DFT results

- amorphous SiO2 surface with 4.1 OH nm⁻², etch step (*O)SiF3 + HF(g) + HF(g) → *OH + HF(g) + SiF4(g) (HF breaking the last Si-O back bond, with a second HF as the proton's relay; once the site has reacted with 2 HF), starting geometry around one Si atom: Si-F bonds of 1.57, 1.57 and 1.57 Å, Si-O bond of 1.59 Å, in a cell of 1.45 nm²: r²SCAN+rVV10 (remark: not checked against measurements; one patch of a glass that a learned potential made; one site of one small amorphous model; the surface is metastable, as it has a lower form) E_coads of both molecules before reaction (negative if bound) -1.40 eV, overall reaction energy, separated reactants to separated products -0.07 eV, best-site net reaction energy including product desorption, relative to the separated reactants -0.13 eV, energy of the adsorbed products relative to the separated reactants, before desorption -0.81 eV, co-desorption energy of the two gaseous products 0.74 eV